Computed values

We ran PBEsol ΔSCF on r2SCAN+rVV10 geometries on a surface W atom (bonded to 10 W, and to 2 C of the adsorbate; level with the adsorbate-free surface's top heavy atom) beside reacted W(CO)6 (split into C5O5W (on W) and CO (on W)) on clean (110) surface of tungsten (coverage 0.88 per nm²) (remark: its lab check passed, but had no case like this; other products may be lower) and found that its W 4f7/2 BE (vs. EF, one-point calibration to experiment) is 31.05 eV and its W 4f7/2 chemical shift referenced to the substrate's own W 4f7/2 line is -0.34 eV.